Computed values

Cr5NiPt2N2 (space group I4/mmm) by rev-vdW-DF2 (remark: doubtful) => density of states within about 0.4 eV of the Fermi level 1.099 states/eV per atom, spin polarisation near the Fermi level 20.30 %, largest spin moment on one atom 2.101 μB
Ti3S2Te4 (space group P3m1) by r2SCAN+rVV10 => elastic constant C33 35.70 GPa, elastic constant C44 11.51 GPa, Poisson's ratio (Hill average) 0.237
MnCa2SeO6 (space group I4/m) by PBEsol+DMFT (remark: not the ground state) => largest lasting moment of a d shell in the paramagnet 3.110 μB, largest instantaneous moment of a d shell 3.308 μB
CdCs2Cl2Br2 (space group I4/mmm) by PET-OMat-S+D3(BJ) (machine-learned potential) => formation energy -1.81 eV/atom
Al2InP3 (space group P3m1), -0.5% biaxial strain in the (0001) plane by PBEsol on HSE06 bands + spin-orbit coupling => electron mobility at 300 K (mean over directions) 337.4 cm²/(V s), electron mobility at 300 K (in the strained plane, on average) 337.9 cm²/(V s), electron mobility at 300 K (normal to the strained plane) 336.4 cm²/(V s), hole mobility at 300 K (mean over directions) 109.4 cm²/(V s), hole mobility at 300 K (in the strained plane, on average) 154.9 cm²/(V s), hole mobility at 300 K (normal to the strained plane) 18.42 cm²/(V s)
Nb4N4S3O (space group P1) by PBEsol => formation energy -1.09 eV/atom
RhIrW2 (space group Pmm2) by PBEsol+DMFT => largest lasting moment of a d shell in the paramagnet 0.041 μB, largest instantaneous moment of a d shell 1.274 μB, mass enhancement of the quasiparticles 1.021
SrCaO2 (space group I41/amd) by LDA (remark: doubtful: it includes the strain energy of another functional's geometry) => formation energy -3.17 eV/atom